Computed values

Formula	Symmetry	Functional	Heat of formation [eV/atom]
Cd3SnP2S2	Pmc2_1	r2SCAN+rVV10	-0.47
LaCuO3	R-3c	GGA-PBEsol	-2.08
AuPH2	P3121	r2SCAN+rVV10	-0.06
Li5Ba3Zn4	P3m1	r²SCAN	-0.10